Computed values

compound	case	method	remark	result
a-HfO<sub>2</sub>-coated WSe<sub>2</sub> monolayer	Se vacancy with added 2 H (charge -1; spin moment 1 μB; 2.0 Å into the monolayer WSe2 from the interface; nearest its centre are H at 0.9 Å, H at 0.9 Å and W at 2.3 Å) in a stack	PBEsol on HSE06+D3(BJ) geometries	atoms' shifts narrowly missed their lab check; one small model of the interface	defect-induced W 4f core-level binding energy shift (initial-state approximation, mean of 2 atoms at 2.3 Å from the defect centre) -0.56 eV; defect-induced initial-state W 4f CLS of a single atom at 2.4 Å from the centre of the defect -0.80 eV; defect-induced initial-state Se 3d CLS of a single atom at 3.0 Å from the centre of the defect -0.36 eV; defect-induced Se 3d core-level binding energy shift (initial-state approximation, mean of 2 atoms at 3.2 Å from the defect centre) -0.35 eV; defect-induced Se 3d core-level binding energy shift (initial-state approximation, mean of 2 atoms at 3.3 Å from the defect centre) -0.30 eV; defect-induced Se 3d core-level binding energy shift (initial-state approximation, mean of 2 atoms at 3.4 Å from the defect centre) -0.32 eV
monoclinic HfO2(010) between W(110) electrodes	C on O's site (1.4 Å outside the electrode's outer plane; nearest its centre are C at 0.0 Å, W at 2.1 Å and W at 2.1 Å) in a stack	PBEsol on r²SCAN geometries	atoms' shifts narrowly missed their lab check; one small model of the interface; atoms move off their sites	defect-induced initial-state W 4f CLS of a single atom at 3.9 Å from the centre of the defect -0.09 eV; defect-induced initial-state O 1s CLS of a single atom at 3.9 Å from the centre of the defect 0.02 eV; defect-induced O 1s core-level binding energy shift (initial-state approximation, mean of 2 atoms at 4.0 Å from the defect centre) -0.12 eV